With DFT (r2SCAN), we obtain for Co12Rh3Pt (space group Im-3m) a net magnetic moment μ of 1.69 μB/atom. Calculations on CrMoO3 (space group R-3) with hybrid DFT (HSE06) yield a theoretical energy gap of 2.55 eV. With DFT (r2SCAN), we obtain for HfTi2O6 (space group R-3m) a V/N of 12.8 Å3/atom. With DFT (r2SCAN), we obtain for Cu5AlO4 (space group R-3m) a net magnetic moment μ of 0.00 μB/atom. In the lab, SnO2 (P42/mnm) shows a cohesive energy of 1381.1 kJ/mol (enthalpy of atomisation at 298.15 K). In the lab, SnO2 (cassiterite, P42/mnm) shows a density of 7 g/cm³ (synthetic). With DFT (r2SCAN), we obtain for SnO2 (space group I4/m) a ρ_calc of 5.53 g/cm3, an E_hull (compound itself excluded from the hull) of 107 meV atom⁻¹ and a cohesive energy per atom of 4.74 eV/atom. With r2SCAN+rVV10, we obtain for VSBr (001) (space group Pmmn) a surface formation energy of 0.14 J m-2. Calculations on Ti5C2S (space group Cmcm) with DFT (r2SCAN) yield a V/N of 13.0 Å3/atom. With r2SCAN+U, we obtain for FeSbO4 (space group I41md) a stabilization energy of the lowest collinear or noncollinear state relative to the ferromagnet of 102 meV per magnetic atom.